{"compound": "Al10NiPtTi2", "space_group": "I4/mmm, no. 139", "method": "DFT-LDA", "remark": "doubtful: it includes the strain energy of another functional's geometry", "energy of mixing from TiNiAl5 and TiPtAl5 in the P4/mmm structure [meV/atom]": 1.472}